Calculated properties

Calculations on YScInN3 [Imm2] with DFT (r2SCAN) (remark: doubtful) yield a directionally averaged hole effective mass (harmonic mean) of 0.632 m0. With vdW-DF-cx, we obtain for SnGeO3 [C2/m] (-1.5% biaxial strain in the (001) plane) a directionally averaged hole effective mass (harmonic mean) of 0.443 m0. Calculations on brannerite-type ZnV2O6 [C2/m] (-3.6% uniaxial strain along [010], other dimensions held) with DFT-LDA yield a directionally averaged hole effective mass (harmonic mean) of 1.075 m0, an E_strained − E_unstrained of 13.41 meV per atom and a longitudinal stress in uniaxial tension (+) or compression (−) of -11.66 GPa. Calculations on BaSnNCl [R3m] with PW91 yield a directionally averaged hole effective mass (harmonic mean) of 0.782 m0. Calculations on germanium disulfide (GeS₂) [Ibam, #72] ((001) in-plane biaxial strain of +1.2%) with rVV10 yield a directionally averaged hole effective mass (harmonic mean) of 1.772 m0, an E_strained − E_unstrained of 0.612 meV per atom and a mean in-plane stress (negative in compression) of 0.307 GPa. With DFT (PBEsol), we obtain for vacancy-ordered double perovskite Cs2TeCl6 [Fm-3m] (-2% biaxial strain in the (001) plane) a directionally averaged hole effective mass (harmonic mean) of 1.785 m0, an E_strained − E_unstrained of 1.617 meV per atom and a mean in-plane stress (negative in compression) of -0.436 GPa. Calculations on AlIn₂Cu₃O₆ [C2/m, #12] with DFT (PBE) (remark: doubtful) yield a directionally averaged hole effective mass (harmonic mean) of 3.047 m0. Calculations on a two-dimensional crystal of GaAl₂In₃S₆ with DFT (PBEsol) (remark: doubtful) yield a directionally averaged hole effective mass (harmonic mean) of 0.382 m0. With DFT (PBEsol), we obtain for InSc₂N₃ [P-3m1, #164] (uniaxial strain ε = -2% along [0001]) a directionally averaged hole effective mass (harmonic mean) of 0.553 m0, an E_strained − E_unstrained of 5.057 meV per atom and a longitudinal stress in uniaxial tension (+) or compression (−) of -6.876 GPa. With DFT (PBE), we obtain for Li₈O₃S [P-42m, #111] a directionally averaged hole effective mass (harmonic mean) of 1.641 m0. With DFT (PBE), we obtain for HfSi2O6 [C222] (+4.5% shear strain between [001] and [100]) (remark: doubtful) a directionally averaged hole effective mass (harmonic mean) of 1.972 m0. With DFT (PBE), we obtain for a two-dimensional crystal of ordered Sn₀.₇₅Ge₀.₂₅S₀.₂₅Se₁.₇₅ a directionally averaged hole effective mass (harmonic mean) of 0.362 m0. Calculations on CsRbPdHgI6 [P42/mmc] with DFT (PBE) (remark: doubtful) yield a directionally averaged hole effective mass (harmonic mean) of 1.420 m0. Calculations on Ba3P4 [Fdd2] (on the lattice of Sr3P4) with TASK yield a directionally averaged hole effective mass (harmonic mean) of 0.677 m0. With TASK, we obtain for Pb₂GeS₃ [P-3m1, #164] (remark: doubtful) a directionally averaged hole effective mass (harmonic mean) of 0.117 m0. Calculations on Ba2ZrPbO6 [P4/mmm] (-3% uniaxial strain along [001]) with DFT (PBEsol) (remark: doubtful) yield a directionally averaged hole effective mass (harmonic mean) of 0.606 m0.